Simulation summary

Within r2SCAN+rVV10, the reaction SiCl2(g) + CH3* → CH2(SiHCl2)* (insertion in a surface bond) at a surface Si atom on otherwise H-covered 4H-SiC(11-20) (a neighbouring C bears H, 1.07 nm² cell) (remark: not checked against measurements) is found to have a ΔE_ads of the pre-reaction complex (negative when bound) of -0.70 eV and an E_rxn of the product vs. separated reactants of -1.92 eV.

V_O–2H complex near the interface of a-HfO2 on a-SiO2 (at a depth of 1.2 Å in amorphous HfO2 from interface 1) was studied in HISS (remark: one site in one model; a metastable level in HSE06; the passivant doesn't stay bonded at the defect; the same calculation in HSE06 missed its lab check), where its thermodynamic transition level ε(+4/+3) relative to the valence band maximum of amorphous HfO2 equals 4.63 eV and its thermodynamic transition level ε(+3/+2) relative to the valence band maximum of amorphous HfO2 equals 2.01 eV.

Within optB88-vdW//rev-vdW-DF2, the reaction Ru(acac)2(CO)2* → Ru(CH3C(O)CHC(CH2)O)(acac)(CO)2* + H* on Ru(0001) precovered with 5.7 CO per nm² (1.59 nm² cell, acac: acetylacetonate) (remark: the same calculation in rev-vdW-DF2 missed its lab check on clean surfaces' barriers) is found to have an activation barrier relative to the adsorbed reactant of 0.01 eV and a change in transition-state energy from the clean surface, with both energies relative to the gas of 0.05 eV.

Within ωB97M-V//ωB97X-D3(BJ), the product complex for the gas-phase protonolysis reaction RuHCl3 + H2 → RuH2Cl2 + HCl (calculated as a singlet) (remark: not checked against measurements; a ground state's spin is unsure) is found to have a ΔH(298 K) relative to separated reactants of -3.0 kJ mol⁻¹.